First-principles data

formula; symmetry; case; method; remark; result
Ag6SbAsO8; P23, No. 195; -; revTPSS; -; "density of states within about 0.4 eV of the Fermi level 0.377 states/eV per atom; energy of mixing from Ag3AsO4 and Ag3SbO4 in the P-43n structure 4.794 meV/atom"
YTi2Ga4; I4/mmm, No. 139; Si dopant on a Ga site (Si_{Ga}), 6.25% Si-doped; LDA; -; density of states within about 0.4 eV of the Fermi level 0.755 states/eV per atom
WMoTe4; P21/m; Sb substituting for Te (site 1 of 4), 12.5% Sb; PBE+D3(BJ); -; density of states within about 0.4 eV of the Fermi level 0.340 states/eV per atom
Ta3Ti5Si8; Pmm2, No. 25; -; r2SCAN; -; density of states within about 0.4 eV of the Fermi level 0.537 states/eV per atom
CsLaSi4; C2221; -; r2SCAN; -; density of states within about 0.4 eV of the Fermi level 0.226 states/eV per atom
platinum dibismuthide; P31m, No. 157; -; r²SCAN+SOC; -; density of states within about 0.4 eV of the Fermi level 0.359 states/eV per atom
ReWMoO9; P2/m, No. 10; -; PBE; -; density of states within about 0.4 eV of the Fermi level 0.136 states/eV per atom
CoNi3Si8; Cmmm, No. 65; neutral Si vacancy (V_{Si}) (next to 2 Co, 2 Ni and 6 Si), calculated in a cell of 24 atoms; LDA; -; density of states within about 0.4 eV of the Fermi level 0.270 states/eV per atom
Ru4AsP; P4mm, No. 99; -; revTPSS; -; density of states within about 0.4 eV of the Fermi level 1.016 states/eV per atom
Ta3Mo3N4; P4mm, No. 99; P dopant on a N site (P_{N}) (site 3 of 4), 25% P-doped; revPBE; -; density of states within about 0.4 eV of the Fermi level 0.462 states/eV per atom
6R-tantalum(IV) sulfide; -; neutral S vacancy (V_{S}) (site 1 of 4), calculated in a cell of 24 atoms; r²SCAN+SOC; -; density of states within about 0.4 eV of the Fermi level 0.459 states/eV per atom
TiNbO4; Cmmm, No. 65; -; PBE; doubtful; density of states within about 0.4 eV of the Fermi level 0.487 states/eV per atom
TaHf5CN5; P3m1, No. 156; -; r²SCAN+rVV10; -; density of states within about 0.4 eV of the Fermi level 0.269 states/eV per atom
TiVSi4; F222, No. 22; -; LDA; -; density of states within about 0.4 eV of the Fermi level 0.369 states/eV per atom
VCo4Ni3Si4; Pm; neutral Si-on-Ni antisite (site 3 of 3), 24-atom cell; r2SCAN; -; density of states within about 0.4 eV of the Fermi level 0.717 states/eV per atom
SrPd5; P6/mmm; -; BLYP; -; density of states within about 0.4 eV of the Fermi level 0.842 states/eV per atom
Zr4CN3; C2/m; -; LDA; -; density of states within about 0.4 eV of the Fermi level 0.287 states/eV per atom
SrCuP; P63/mmc, No. 194; -; SCAN; -; density of states within about 0.4 eV of the Fermi level 0.106 states/eV per atom
FePtNi4; P3m1, No. 156; -; PBEsol; -; "density of states within about 0.4 eV of the Fermi level 1.311 states/eV per atom; spin polarisation near the Fermi level -56.46 %; largest spin moment on one atom 2.511 μB"
L10 AgPd; -; -; PBEsol; -; "density of states within about 0.4 eV of the Fermi level 0.555 states/eV per atom; Drude plasma energy (mean over directions) 6.899 eV; Drude plasma energy (in the basal plane) 7.112 eV; Drude plasma energy (along c) 6.451 eV; resistivity times mean free path, ρλ (mean over directions) 9.075 10⁻¹⁶ Ω m²; resistivity times mean free path, ρλ (in the basal plane) 8.167 10⁻¹⁶ Ω m²"
Co23B6; Fm-3m; -; PBE; -; "density of states within about 0.4 eV of the Fermi level 1.088 states/eV per atom; spin polarisation near the Fermi level -60.26 %; largest spin moment on one atom 2.009 μB"
Zn5In; R32, No. 155; Ga dopant on a Zn site (Ga_{Zn}) (9-fold site), 1 of 20 replaced; PBE; -; density of states within about 0.4 eV of the Fermi level 0.275 states/eV per atom
nonacobalt octasulfide; I4/mmm, No. 139; -; LDA; -; density of states within about 0.4 eV of the Fermi level 0.426 states/eV per atom
Cs2TaCl6; Fm-3m, No. 225; Nb dopant on a Ta site (Nb_{Ta}), 1 of 4 replaced; PBE; doubtful: the average over energy may be far from the value at the Fermi level itself, and can even change the other way; density of states within about 0.4 eV of the Fermi level 0.565 states/eV per atom